Calculated properties

tetragonal CSe2 [#136], +2.25% shear strain between [110] and [001]
functional: rVV10
remark: doubtful
hole effective mass (harmonic mean over directions): 0.955 m₀

InAl4As4Sb [R3m], -1% biaxial strain in the (0001) plane
functional: DFT (PBEsol)
hole effective mass (harmonic mean over directions): 0.227 m₀
E_strain: 2.201 meV/atom
mean in-plane stress σ∥ (positive = tensile): -1.402 GPa

triclinic Pb4Sb6S13 [#1], at 0.5 GPa
functional: r2SCAN+rVV10
hole effective mass (harmonic mean over directions): 1.635 m₀

trigonal ordered MoSe0.25Te1.75 [#156], -1.2% biaxial strain in the (0001) plane
functional: rev-vdW-DF2
remark: doubtful: two programs disagree under rev-vdW-DF2
hole effective mass (harmonic mean over directions): 1.930 m₀

C3H6S [P21/c]
functional: mTASK
remark: doubtful
hole effective mass (harmonic mean over directions): 8.263 m₀

rhombohedral SrTl2Se2O8 [#166]
functional: DFT (PBEsol)
remark: doubtful
hole effective mass (harmonic mean over directions): 2.524 m₀

SnSe [I4/m], +0.8% biaxial strain in the (001) plane
functional: r2SCAN meta-GGA
hole effective mass (harmonic mean over directions): 1.025 m₀
measured: unstrained SnSe (orthorhombic, Pnma): hole mass = 0.15 m_e (density-of-states)

CO2 [P42/mnm], at 1 GPa
functional: SCAN+rVV10
remark: doubtful
hole effective mass (harmonic mean over directions): 2.452 m₀

M'-YTaO4 [#13], +3.6% shear strain between [010] and [001]
functional: AM05
hole effective mass (harmonic mean over directions): 1.923 m₀

trigonal Sr3MgFe2O9 [#164], -3% biaxial strain in the (0001) plane
functional: DFT (PBEsol)
hole effective mass (harmonic mean over directions): 1.172 m₀
largest local magnetic moment (spin contribution): 2.199 μ_B
E_strain: 21.77 meV/atom
mean in-plane stress σ∥ (positive = tensile): -10.53 GPa

trigonal Ac2O3 [#164], -3% biaxial strain in the (0001) plane, other dimensions held
functional: r2SCAN meta-GGA
hole effective mass (harmonic mean over directions): 1.107 m₀
E_strain: 34.87 meV/atom
mean in-plane stress σ∥ (positive = tensile): -10.61 GPa

rhombohedral MgGa2S4 [#160]
functional: MS1
remark: doubtful
hole effective mass (harmonic mean over directions): 0.898 m₀

Mg2CdZnO4 [P3m1]
functional: r2SCAN meta-GGA
hole effective mass (harmonic mean over directions): 1.126 m₀

trigonal Ba2AlGaSn2H2 [#156], +2.25% uniaxial strain along [0001]
functional: r2SCAN meta-GGA
hole effective mass (harmonic mean over directions): 0.116 m₀
E_strain: 1.748 meV/atom
uniaxial stress (tension positive): 1.113 GPa

orthorhombic Pb2SnS3 [#38], -1.5% uniaxial strain along [001], other dimensions held
functional: rev-vdW-DF2
remark: doubtful
hole effective mass (harmonic mean over directions): 0.296 m₀

anti-Ruddlesden–Popper Ca4As2O [I4/mmm], -0.75% biaxial strain in the (100) plane
functional: r2SCAN meta-GGA
hole effective mass (harmonic mean over directions): 0.401 m₀
E_strain: 1.333 meV/atom
mean in-plane stress σ∥ (positive = tensile): -1.158 GPa